When the (101) surface of LiAl2NbN4 (space group Pmn21) is calculated with DFT (r2SCAN), the γ_surf is 1.8 J/m2.
We ran DFT (r2SCAN) on TaSn2Pb4AsO13(001) (space group P21) and found that its γ_surf is 0.6 J/m2.
When InCo2Sc(111) (space group Fm-3m) is calculated with DFT (r2SCAN), the γ_surf is 1.8 J/m2.
We ran r2SCAN+rVV10 on Ta3Al2CoSr6O18(011) (space group Immm) (spin polarisation off) (remark: may be polar) and found that its γ_surf is 2.5 J/m2.
We ran DFT (r2SCAN) on MnGeO4(001) (space group P21/c) and found that its γ_surf is 1.3 J/m2.
When PdNiSi(11-21) (space group P-62m) (spin polarisation off) is calculated with DFT (r2SCAN), the γ_surf is 1.7 J/m2.
We ran DFT (r2SCAN) on Be2Ni2P(0001) (space group P3m1) (spin polarisation off) and found that its γ_surf is 1.4 J/m2.
When V4S7(11-21) (space group P-3) is calculated with DFT (r2SCAN), the γ_surf is 0.5 J/m2.